We ran G0W0 from HSE06 with spin-orbit coupling on lead hexaboride (PbB6) (space group Pm-3m, No. 221) and found that its E_inv (G0W0, negative for inverted bands) is 2.07 eV and its G₀W₀ margin of the topological class is 2.07 eV.

We ran DD-r2SCANH with spin-orbit coupling on CaBi2O6 (space group P-31m, No. 162) and found that its computed band gap is 3.5 eV.

When Cr3Al2Ge4 (space group Pmmn, No. 59) is calculated with DFT-r2SCAN, the density is 5.89 g/cm³, the decomposition energy (negative if stable) is 80 meV per atom, the cohesive energy per atom is 3.71 eV atom⁻¹ and the Fermi-level density of states is 0.47 per eV per atom.

We ran DFT-r2SCAN on dinickel silicide (Ni2Si) (space group Pnma, No. 62) and found that its ratio of the second-largest to the largest principal plasma energy is 0.97, its planar-surface αs is 44 %, its T_vis (daylight, 10 nm thick film) is 28 %, its quasi-static Q_LSPR (−ε1/ε2) at 532 nm is 0.07, its reflectance R at λ = 532 nm is 50 % and its polarization contrast in reflectance at 532 nm is 6 points.

When the (120) surface of Cs3AsTe4 (space group Pnma) is calculated with r2SCAN+rVV10, the surface energy σ is 0.3 J/m^2.

We ran DFT (LDA) on strontium molybdate(IV) (SrMoO3) (space group Pm-3m, No. 221) and found that its atomic volume is 12 Å3/atom.

When KBa2CaHf3TaO12 (space group P1, No. 1) (temperature: 300) is calculated with Boltzmann equation in PET-MAD, on a structure that the potential relaxed and DFT didn't, the four-phonon scattering rate normalized to the total rate for heat-carrying phonons at 300 K (BTE with MLP force constants) is 13.1 %, the phonon mean free path at 50% cumulative lattice thermal conductivity at 300 K (BTE, machine-learning potential) is 1.8 nm, the aa component of the lattice thermal conductivity tensor at 300 K (phonon Boltzmann equation, ML interatomic potential) is 2.18 W/m-K, the lattice thermal conductivity κb at 300 K from BTE calculations with an ML potential is 2.33 W/m-K and the lattice thermal conductivity along the c axis at 300 K (BTE, MLIP) is 2.27 W/m-K.

When Lu5Co3 (space group P4/ncc, No. 130) is calculated with DFT-PBEsol, the rigidity modulus is 30 GPa and the Young's modulus of elasticity is 80 GPa.